C3 Ge1 Si4 (space group P-43m, No. 215) (at 3 GPa) was studied in MS1, where its cell volume per atom equals 12 Å^3/atom.
Within SevenNet-0 (machine-learned potential), Ca2InGaN2 (space group P4mm) (at 3 GPa) is found to have a lowest optical-branch frequency at the BZ center (negative for an imaginary mode) of 74.36 cm-1.
Cd3 Mg3 Se2 Te4 (space group P3m1, No. 156) (biaxial ε∥ = +0.5%, (0001) plane) was studied in r²SCAN, where its lowest optical-branch frequency at the BZ center (negative for an imaginary mode) equals 21.01 cm-1, its average electronic part of the relative permittivity equals 5.852 and its isotropically averaged refractive index n(λ → ∞) equals 2.419.
In experiments on unstrained LaNbO4 (C2/c), the refractive index is 2.087 (at 589 nm, least principal value). lanthanum niobate (space group I4_1/a, No. 88) (+3% strain applied along the [001] axis) was studied in G0W0+BSE (remark: doubtful), where its lowest direct exciton binding energy equals 0.959 eV, its energy of the lowest optically active exciton equals 5.859 eV and its refractive index at 589 nm including excitonic effects equals 2.086.
Be3Zn3TeSe5 (space group Cm) was studied in r²SCAN, where its reciprocal of the direction-averaged inverse hole effective mass equals 0.347 m_0, its maximum zone-centre phonon frequency ω_max of the modelled cell equals 496.0 cm-1 and its ΔE_mix vs. R3m BeZnTe2 and R3m BeZnSe2 equals 32.07 meV per atom.
Within HSE06, Ge2 Hf1 Mo5 (space group P-4m2, No. 115) is found to have a computed band gap Eg of 0.0 eV.
Within r2SCAN+rVV10, Mn1 Mo3 S8 (space group R-3m, No. 166) (remark: doubtful: the cell and its end members may not have kept one structure) is found to have a ΔE_mix vs. R-3m MnS2 and R-3m MoS2 of 56.19 meV per atom.
Within r²SCAN, As3 Hf1 La1 Zn1 (space group P2_1/m, No. 11) is found to have a DOS within ~0.4 eV of EF of 0.113 states/eV per atom.
Within HSE06, Hg1 Pb5 Se3 Te3 (space group P3m1, No. 156) is found to have a lowest optical-branch frequency at the BZ center (negative for an imaginary mode) of -25.48 cm-1.
As measured, MnS (α, cubic, Fm-3m) has a density of 4 g/cm³ (298 K). manganese sulfide (space group I-4m2, No. 119) was studied in PBEsol, where its lattice parameter a equals 3.835 angstrom, its c-axis length equals 5.222 angstrom, its calculated density equals 3.761 g/cm³ and its average nearest-neighbor distance ⟨dNN⟩ equals 2.320 angstrom.
Within r2SCAN+rVV10, fcc gold (biaxial ε∥ = -1.5%, (111) plane) (remark: doubtful) is found to have an elastic strain energy of 2.528 meV per atom.
Within r²SCAN, C4 Hf2 Mo1 Si1 (space group P3m1, No. 156) (+1.5% strain applied along the [1-100] axis) is found to have a cell volume per atom of 14 Å^3/atom.